Calculated properties

Q: What does scalar-relativistic ωB97M-V give for a pair of neutral Xe and Cs atoms in vacuum (lowest electronic state found, head-on collision, by centre-of-mass energy) (remark: not checked against measurements)?
A: The distance of closest approach at 1000 eV is 0.757 Å and the distance of closest approach at 3000 eV is 0.540 Å.

Q: What does LDA give for polar orthorhombic (Pca21) ZrO2 ((001) film at -1% biaxial strain, uniform polarization reversal with the polar and spacer layers swapping roles) (remark: not checked against measurements)?
A: The switching barrier Eb is 40.1 meV per formula unit and the Psp (half the switching charge along c) is 59.2 μC/cm².